{"formula": "Mg₄Pt₂Ag (0001)", "sg": "R3̄m", "case": "14.2 Å thin film", "xc": "HSEsol", "near-Fermi-level density of states (DOS, window half-width ≈ 0.2 eV) [states/eV per atom]": 0.305}